Computed values

| Formula | Case | Functional | Remark | Result |
|---|---|---|---|---|
| wurtzite AlN with Ca on 16.7% of the cation sites and Zr on 16.7% of the cation sites | (0001) film at -3% biaxial strain, one quasi-random Al32Ca8Zr8N48 cell | r2SCAN+rVV10 | - | average volume per cation 23.60 Å3; axial ratio c/a 1.654; average internal parameter u 0.3768; in-plane film stress, averaged over the two in-plane directions (tensile > 0) -8.8 GPa |
| InGaZnO4 quenched into the amorphous state at 270 K ps⁻¹ | O atom (bonded to 2 In and 1 Zn at 1.93 to 2.08 Å), quenched, defect-free, sample ID 6 | HSE06 on r2SCAN geometries | such values missed their lab check; a learned potential made the glass | C_Q(¹⁷O) 5.15 MHz |